First-principles data

diffusion of the pair of substitutional Mg and a vacancy on Al sites along the Σ3 (111)[1-10] symmetric tilt grain boundary in CsCl-type IrAl / DFT-r2SCAN (remark: not checked against measurements) / segregation energy referenced to the identical defect in bulk IrAl (negative values favor segregation): 1.71 eV